Simulation summary

- tetragonal Cs6AgAu3I2 (space group I4mm, no. 107): HSE (remark: doubtful: it includes the strain energy of another functional's geometry) mixing energy relative to Cs3Au2I and Cs3Ag2I in the P4/mmm structure 1.761 meV per atom